Calculated properties

Crystal & Symmetry & Case & Method & Remark & Result \\
\hline
3R-MoS2 & R3m & sheet, 3 layers & LDA & - & cleavage energy 0.22 J/m2 \\
B₃N₂P & R32 & Si at the N position (site 2 of 2), 1 in every 12 substituted & PBEsol+D3 & doubtful & net spin moment of the cell 0.411 μB; largest spin moment on one atom 0.015 μB \\
(010)-oriented Ge₂BiSbTe₅ surface & Cm & film thickness 12.1 Å & PBEsol & - & electron affinity 4.09 eV \\
MnCl₃ & P3₂12 & - & r²SCAN+rVV10 & not the ground state & largest spin moment on one atom 3.615 μB \\
YGaN2 & P-4m2 & neutral Y interstitial, 32-atom cell & PBEsol & doubtful & net spin moment of the cell 0.043 μB; largest spin moment on one atom 0.012 μB \\
(100)-oriented WIrO₄ surface & Cmmm & film thickness 13.1 Å & PBE & - & work function 5.56 eV \\
(100)-oriented ordered Sn₀.₅Si₀.₅O₂ surface & P-42₁m & film thickness 9.1 Å & LDA & - & ionization energy 7.55 eV \\
W₂MoS₄Se₂ & Cm & freestanding sheet, 1 layer thick & HSE06@PBE & - & electron affinity 3.53 eV \\
CuAlSSe & Cm & neutral S-on-Se antisite, 36-atom supercell, -2.25% in-plane biaxial strain, (11-20)-oriented in the ordered crystal's frame, pure-element reservoirs & r2SCAN & - & defect formation energy -0.32 eV \\
ordered Hf₀.₂₅Ti₀.₇₅ & - & thin (0001)-oriented layer, about 9 Å thick, with indium in place of the outermost hafnium & PBEsol & - & mean distance to the nearest neighbour 2.765 Å; height between the outermost atoms 7.483 Å; distance from a replaced site to the nearest atom of the rest of the film 3.007 Å \\
ordered Mg₀.₂₅Cd₀.₇₅O & Pm & - & mBJ & - & mean electron mass 0.34 m_e \\
PdSe & P63/mmc & (11-20) surface, 5.7 Å film & PET-MAD-S 1.6 (machine-learned potential) & - & surface energy 0.49 J/m2 \\
(110)-oriented ordered SnS₁.₅Se₀.₅ surface & Imm2 & film thickness 5.2 Å & HSE06@PBE & - & electron affinity 4.36 eV \\
(11-20)-oriented Co₃ZnSi₅ surface & P3m1 & film thickness 5.7 Å & WC & - & work function 4.56 eV \\
Ta₂Pt₂S₅ClSe₂ & P3m1 & large pair separation & optB88-vdW & doubtful: the reference from which the result counts may be unsound & interaction energy of the pair (negative for attraction) -1.030 eV \\
BaB₆ & R-3m & neutral O interstitial, in-plane strain: +3% biaxial, plane: (111), cell size: 28 atoms, μ_Ba at the Ba-rich limit & SevenNet-l3i5 (machine-learned potential) & - & defect formation energy -1.44 eV \\